Relaxed structures from a DFT study of the reaction Al-N-H* + TaCl5 → Al-N-TaCl4* + HCl (next cycle's ligand exchange; following N-H* + AlMe3 → N-AlMe2* + CH4 and then N-AlMe2* + NH3 → N-AlMe(NH2)* + CH4 and then N-AlMe(NH2)* + NH3 → N-Al(NH2)2* + CH4; the grafted Al is bonded to one N and two NH2 of the surface) on β-Si3N4(0001) with 6.0 NH2 and 6.0 NH per nm²

They can include metastable forms, forms that only their symmetry keeps from distorting, and reference structures, such as a clean host or a free molecule. Many lattices were held, and may come from another functional. Learned potentials proposed many of the starting structures, and made any amorphous part.

A slab (1 Al, 4 Cl, 47 H, 71 N, 45 Si and 1 Ta atoms), relaxed in r2SCAN+rVV10 with the first 60 atoms held:
169
Lattice="13.1581 0 0 -6.5791 11.3953 0 0 0 27.5" pbc="T T F"
H 10.907 0.976 6
H 6.859 1.361 6
H 1.971 1.461 6
H 4.328 4.775 6
H 0.28 5.159 6
H 8.55 5.26 6
H -2.251 8.573 6
H 6.859 8.958 6
H 1.971 9.058 6
H 4.546 1.866 6.36
H -0.657 2.727 6.36
H 9.268 3.005 6.359
H -2.033 5.664 6.36
H 5.922 6.525 6.36
H 2.69 6.803 6.359
H 4.546 9.463 6.36
H -0.657 10.323 6.36
H -3.89 10.602 6.359
N 8.772 0 7.197
Si 10.487 0.212 7.197
Si 7.731 1.378 7.197
Si 1.52 2.207 7.197
N -0.203 2.392 7.197
N 4.609 2.426 7.197
N 8.752 2.779 7.197
N 2.193 3.798 7.197
Si 3.908 4.011 7.197
Si 1.152 5.177 7.197
Si 8.099 6.006 7.197
N -1.97 6.225 7.197
N 6.376 6.19 7.197
N 2.173 6.577 7.197
N -4.386 7.597 7.197
Si -2.672 7.809 7.197
Si 7.731 8.975 7.197
Si 1.52 9.804 7.197
N -0.203 9.989 7.197
N 4.609 10.023 7.197
N -4.406 10.375 7.197
N 4.386 0 8.649
N 10.985 1.02 8.649
N 1.97 1.372 8.649
N 6.782 1.406 8.649
Si 5.059 1.591 8.649
Si -1.152 2.42 8.649
Si 9.251 3.586 8.649
N -2.193 3.798 8.649
N 4.406 4.818 8.649
N 0.203 5.205 8.649
N 8.549 5.171 8.649
Si -1.52 5.39 8.649
Si 5.427 6.218 8.649
Si 2.672 7.384 8.649
N 4.386 7.597 8.649
N -2.173 8.617 8.649
N 1.97 8.969 8.649
N 6.782 9.003 8.649
Si 5.059 9.188 8.649
Si -1.152 10.017 8.649
Si -3.908 11.183 8.649
N 8.775 0.003 10.12
Si 10.495 0.206 10.097
Si 7.738 1.39 10.099
Si 1.509 2.208 10.098
N -0.217 2.399 10.091
N 4.613 2.405 10.09
N 8.761 2.797 10.106
N 2.19 3.797 10.116
Si 3.911 3.995 10.104
Si 1.159 5.187 10.101
Si 8.089 6.012 10.104
N -1.963 6.215 10.095
N 6.364 6.192 10.097
N 2.183 6.589 10.091
N -4.387 7.603 10.132
Si -2.666 7.8 10.104
Si 7.733 8.987 10.101
Si 1.507 9.81 10.089
N -0.218 9.978 10.099
N 4.615 10.015 10.098
N -4.404 10.388 10.099
N 10.987 1.023 11.549
N 1.953 1.373 11.545
N 6.793 1.387 11.541
Si 5.072 1.558 11.54
Si -1.156 2.425 11.549
Si 5.408 6.197 11.549
Si 2.678 7.401 11.54
N 1.978 8.981 11.534
N 6.777 9.006 11.55
Si 9.246 3.62 11.561
N 4.405 4.796 11.556
N 0.223 5.245 11.559
N 8.547 5.202 11.566
Si -1.497 5.403 11.562
N 4.389 7.598 11.644
N -2.173 8.592 11.567
Si 5.055 9.203 11.575
Si -1.153 9.986 11.571
Si -3.925 11.191 11.568
N -2.188 3.813 11.657
N -2.198 11.365 11.657
N -0.137 2.441 12.934
N 4.557 2.408 12.906
N 8.705 2.756 12.934
N 6.413 6.207 12.929
N -2.028 6.264 12.944
N 2.189 6.554 12.943
Si 10.488 0.192 12.987
Si 7.702 1.375 13.021
Si 1.572 2.232 13.004
Si 3.923 3.979 13.029
Si 1.167 5.182 13.021
Si 8.096 6.012 13.036
Si -2.698 7.834 13.034
Si 7.688 8.952 13.005
Si 1.58 9.838 12.972
N -0.123 9.984 12.954
N 4.556 10.031 12.974
N -4.464 10.33 12.959
N 2.207 3.825 13.116
N 8.786 0.033 13.151
N 8.748 7.605 13.198
H 4.121 1.788 13.592
H -0.433 3.172 13.588
H 2.928 6.58 13.645
H -0.444 10.694 13.621
H -2.346 5.616 13.66
H -3.715 10.299 13.654
H 9.059 3.15 13.796
H 5.891 6.465 13.761
H 12.08 1.343 14.142
N 11.116 1.074 14.415
N 6.692 1.251 14.399
N 2.19 1.438 14.391
H 10.65 1.982 14.445
N 0.192 5.12 14.42
N -2.275 8.746 14.429
N 2.232 9.013 14.4
H 5.942 1.917 14.516
N 4.49 4.541 14.536
N 8.582 5.196 14.483
H 1.846 8.075 14.489
N 6.62 8.993 14.463
H 1.823 0.531 14.635
H 5.489 4.409 14.646
H -0.491 5.828 14.634
H -1.306 8.982 14.588
Al 4.436 9.085 14.568
H 8.046 4.418 14.843
H 4.273 5.487 14.847
H 6.781 9.891 14.938
H 6.988 8.308 15.122
H 2.215 2.022 15.219
H 0.51 4.621 15.238
H 8.892 5.779 15.248
H 1.982 9.555 15.227
H 7.186 1.085 15.268
N 4.371 7.387 15.295
H -2.757 8.523 15.288
H 5.159 7.109 15.873
H 3.549 7.199 15.864
N 4.28 10.277 16.013
Cl -1.148 2.935 16.566
Cl 0.412 0.111 16.697
Ta 11.225 0.635 16.666
Cl 9.023 1.554 16.688
H 4.169 9.706 16.859
Cl 11.048 0.237 18.931
